formula & symmetry & method & remark & result \\
\hline
orthorhombic HfAg$_{2}$Cs$_{2}$Se$_{4}$ & C222, No. 21 & r2SCAN & - & harmonic mean of the directional hole effective masses 0.815 mₑ \\
hexagonal MgBaPH & P6$_{3}$mc, No. 186 & mBJ & - & harmonic mean of the directional hole effective masses 0.754 mₑ \\
Be2HgZnSe4 & Cm & r2SCAN & - & harmonic mean of the directional hole effective masses 0.352 mₑ \\
rhombohedral SnSc$_{2}$MgO$_{6}$ & R3, No. 146 & AM05 & doubtful & harmonic mean of the directional hole effective masses 4.067 mₑ \\
orthorhombic Al$_{2}$PTaO$_{8}$ & Cmmm, No. 65 & r2SCAN & - & harmonic mean of the directional hole effective masses 1.856 mₑ \\
rhombohedral GaLuRb$_{2}$Br$_{6}$ & R$\bar{3}$, No. 148 & r2SCAN & doubtful & harmonic mean of the directional hole effective masses 0.869 mₑ \\
monoclinic SnLi$_{2}$GeS$_{4}$ & Cm, No. 8 & mBJ & - & harmonic mean of the directional hole effective masses 0.790 mₑ \\
rhombohedral ZrLa$_{2}$MgO$_{6}$ & R3, No. 146 & mBEEF & doubtful & harmonic mean of the directional hole effective masses 1.342 mₑ \\
rhombohedral Sn$_{3}$Ge$_{2}$SiN$_{8}$ & R3m, No. 160 & PBEsol & - & harmonic mean of the directional hole effective masses 0.643 mₑ; arithmetic mean of the Voigt and Reuss shear moduli 138.7 GPa; isotropic Young's modulus in the Voigt–Reuss–Hill (VRH) scheme 341.2 GPa; elastic modulus C$_{11}$ 408.7 GPa; elastic modulus C$_{12}$ 116.1 GPa \\
cubic PbRhNb & F$\bar{4}$3m, No. 216 & r2SCAN & doubtful & harmonic mean of the directional hole effective masses 0.448 mₑ \\
orthorhombic Zn$_{2}$HgTe$_{3}$ & Imm2, No. 44 & MGGAC & - & harmonic mean of the directional hole effective masses 0.291 mₑ \\
CuAuZnGeS4 & I-4 & HISS & - & harmonic mean of the directional hole effective masses 0.468 mₑ \\
La2YCu3O6 & C2/m & PBEsol & doubtful & harmonic mean of the directional hole effective masses 1.905 mₑ \\
orthorhombic strontium aluminate (SrAl$_{2}$O$_{4}$) & Pnma, No. 62 & r2SCAN+D3(BJ) & - & harmonic mean of the directional hole effective masses 1.254 mₑ \\
monoclinic Au$_{3}$AgBr$_{3}$I & Cm, No. 8 & r2SCAN+SOC & doubtful & harmonic mean of the directional hole effective masses 1.946 mₑ \\
rhombohedral Al$_{3}$B$_{2}$P$_{5}$ & R3m, No. 160 & PBEsol & - & harmonic mean of the directional hole effective masses 0.347 mₑ; arithmetic mean of the Voigt and Reuss shear moduli 60.12 GPa; isotropic Young's modulus in the Voigt–Reuss–Hill (VRH) scheme 150.7 GPa; elastic modulus C$_{11}$ 176.6 GPa; elastic modulus C$_{12}$ 51.13 GPa \\
scheelite LuNbO4 & I41/a & N12 & - & harmonic mean of the directional hole effective masses 2.117 mₑ \\
rhombohedral AuBa$_{2}$As & R$\bar{3}$m, No. 166 & PBEsol & doubtful & harmonic mean of the directional hole effective masses 0.702 mₑ \\
rhombohedral NiPtTi$_{2}$Ge$_{2}$ & R3m, No. 160 & TASK & - & harmonic mean of the directional hole effective masses 0.762 mₑ \\
AgIO3 & R3m & r2SCAN+D4 & - & harmonic mean of the directional hole effective masses 0.495 mₑ \\
monoclinic TlKCs$_{2}$F$_{4}$ & Cm, No. 8 & PBEsol & - & harmonic mean of the directional hole effective masses 1.013 mₑ; arithmetic mean of the Voigt and Reuss shear moduli 6.66 GPa; isotropic Young's modulus in the Voigt–Reuss–Hill (VRH) scheme 17.82 GPa; highest Γ-point phonon frequency of the simulation cell 205.5 1/cm; formation energy referenced to the R3m phases of Cs$_{3}$TlF$_{4}$ and K$_{3}$TlF$_{4}$ 25.69 meV per atom; VRH Poisson's ratio 0.339 \\
NbIrSn & F-43m & PBEsol & doubtful & harmonic mean of the directional hole effective masses 0.377 mₑ \\
monoclinic GaIn$_{4}$ScN$_{6}$ & C2/m, No. 12 & PBEsol & - & harmonic mean of the directional hole effective masses 0.578 mₑ; arithmetic mean of the Voigt and Reuss shear moduli 100.4 GPa; isotropic Young's modulus in the Voigt–Reuss–Hill (VRH) scheme 255.2 GPa; VRH Poisson's ratio 0.271; longitudinal wave velocity of the polycrystalline aggregate 6.440 km s⁻¹ \\
monoclinic ZnMgHgS$_{2}$Se & Pm, No. 6 & LDA & doubtful: the gap is so narrow that the bands may be inverted & harmonic mean of the directional hole effective masses 0.156 mₑ \\
cubic OsSrLi$_{2}$O$_{6}$ & Fm$\bar{3}$m, No. 225 & PBEsol & doubtful & harmonic mean of the directional hole effective masses 2.825 mₑ \\
orthorhombic potassium orthovanadate (K$_{3}$VO$_{4}$) & Imm2, No. 44 & SG4 & - & harmonic mean of the directional hole effective masses 3.004 mₑ \\
monoclinic InCsBr$_{2}$ & C2/c, No. 15 & PBEsol & - & harmonic mean of the directional hole effective masses 0.682 mₑ \\
triclinic BiAg$_{2}$NaBr$_{4}$Cl$_{2}$ & P1, No. 1 & r2SCAN & doubtful & harmonic mean of the directional hole effective masses 1.211 mₑ \\
CdGa2O4 & Imma & r2SCAN+D4 & - & harmonic mean of the directional hole effective masses 1.218 mₑ \\
rhombohedral BiNaSeTe & R3m, No. 160 & vdW-DF-C09 & doubtful & harmonic mean of the directional hole effective masses 0.707 mₑ \\
triclinic Ga$_{3}$In$_{3}$Se$_{2}$STe$_{3}$ & P1, No. 1 & r2SCAN+D3(BJ) & - & harmonic mean of the directional hole effective masses 0.289 mₑ; highest Γ-point phonon frequency of the simulation cell 301.0 1/cm; formation energy referenced to the Cm phases of InGaSeTe and InGaSTe -0.144 meV per atom \\
SrMg5P4 & P-3m1 & r2SCAN & - & harmonic mean of the directional hole effective masses 0.364 mₑ \\